Computed values

Within DFT-PBEsol, the (111) surface plane of Ge (19.7-Å-thick slab passivated with hydrogen) is found to have a centre-to-centre vertical distance between the film's highest and lowest atoms other than hydrogen of 17.13 Å and a smallest separation between two non-hydrogen atoms of 2.450 Å. The (10-10) surface plane of 2H-SiC [P6<sub>3</sub>mc, hexagonal] (10.6-Å-thick slab passivated with hydrogen) was studied in DFT (LDA), where its centre-to-centre vertical distance between the film's highest and lowest atoms other than hydrogen equals 8.778 Å and its smallest separation between two non-hydrogen atoms equals 1.859 Å. Within DFT-PBE, the (0001) surface plane of hexagonal Sn [P6<sub>3</sub>/mmc, hexagonal] (7.7-Å-thick slab passivated with hydrogen) is found to have a centre-to-centre vertical distance between the film's highest and lowest atoms other than hydrogen of 4.652 Å and a smallest separation between two non-hydrogen atoms of 2.850 Å. The (100) surface of SnGe [Pmma] (10.8 Å film, hydrogen-capped) was studied in DFT-PBEsol, where its centre-to-centre vertical distance between the film's highest and lowest atoms other than hydrogen equals 8.703 Å and its smallest separation between two non-hydrogen atoms equals 2.456 Å. The (100) surface plane of monoclinic SnGe<sub>2</sub> [C2/m, monoclinic] (6.3-Å-thick slab passivated with hydrogen) was studied in DFT-PBEsol, where its centre-to-centre vertical distance between the film's highest and lowest atoms other than hydrogen equals 4.077 Å and its smallest separation between two non-hydrogen atoms equals 2.444 Å. The (111) surface plane of diamond (C) (10.3-Å-thick slab passivated with hydrogen) was studied in DFT-PBEsol, where its centre-to-centre vertical distance between the film's highest and lowest atoms other than hydrogen equals 8.685 Å and its smallest separation between two non-hydrogen atoms equals 1.531 Å. The (110) surface plane of zincblende SnC [F-43m, cubic] (3.6-Å-thick slab passivated with hydrogen) was studied in DFT-PBEsol, where its centre-to-centre vertical distance between the film's highest and lowest atoms other than hydrogen equals 1.791 Å and its smallest separation between two non-hydrogen atoms equals 2.156 Å. Within DFT-PBE, the (110) surface plane of zincblende Si<sub>0.5</sub>Ge<sub>0.5</sub> [F-43m, cubic] (4.0-Å-thick slab passivated with hydrogen) is found to have a centre-to-centre vertical distance between the film's highest and lowest atoms other than hydrogen of 1.919 Å and a smallest separation between two non-hydrogen atoms of 2.397 Å. Within DFT-PBEsol, the (0001) surface of SiSn [P63/mmc] (13.8 Å film, hydrogen-capped) is found to have a centre-to-centre vertical distance between the film's highest and lowest atoms other than hydrogen of 10.91 Å and a smallest separation between two non-hydrogen atoms of 2.342 Å. The (11-20) surface of SnSi3 [R3m] (6.1 Å film, hydrogen-capped) was studied in DFT-PBE, where its centre-to-centre vertical distance between the film's highest and lowest atoms other than hydrogen equals 4.256 Å and its smallest separation between two non-hydrogen atoms equals 2.360 Å. Within DFT-PBEsol, the (001) surface plane of monoclinic SnGeSi [C2/m, monoclinic] (16.0-Å-thick slab passivated with hydrogen) is found to have a centre-to-centre vertical distance between the film's highest and lowest atoms other than hydrogen of 15.44 Å and a smallest separation between two non-hydrogen atoms of 2.344 Å. Within DFT-PBEsol, the (110) surface plane of monoclinic ordered Ge<sub>0.75</sub>Si<sub>0.25</sub> [C2/m, monoclinic] (3.8-Å-thick slab passivated with hydrogen) is found to have a centre-to-centre vertical distance between the film's highest and lowest atoms other than hydrogen of 3.985 Å and a smallest separation between two non-hydrogen atoms of 2.342 Å. The (111) surface of diamond cubic Si [Fd-3m] (6.3 Å film, hydrogen-capped) was studied in DFT-PBE, where its centre-to-centre vertical distance between the film's highest and lowest atoms other than hydrogen equals 3.882 Å and its smallest separation between two non-hydrogen atoms equals 2.358 Å. Within DFT-PBEsol, the (11-20) surface of SnGe3 [P3m1] (8.3 Å film, hydrogen-capped) is found to have a centre-to-centre vertical distance between the film's highest and lowest atoms other than hydrogen of 6.417 Å and a smallest separation between two non-hydrogen atoms of 2.453 Å. Within DFT-PBEsol, the (100) surface plane of tetragonal SnSi<sub>2</sub>Ge<sub>3</sub> [I-4m2, tetragonal] (6.1-Å-thick slab passivated with hydrogen) is found to have a centre-to-centre vertical distance between the film's highest and lowest atoms other than hydrogen of 4.139 Å and a smallest separation between two non-hydrogen atoms of 2.384 Å. Within DFT-PBEsol, the (11-20) surface plane of rhombohedral ordered Sn<sub>0.5</sub>Ge<sub>0.25</sub>Si<sub>0.25</sub> [R3m, rhombohedral] (4.3-Å-thick slab passivated with hydrogen) is found to have a centre-to-centre vertical distance between the film's highest and lowest atoms other than hydrogen of 2.133 Å and a smallest separation between two non-hydrogen atoms of 2.570 Å.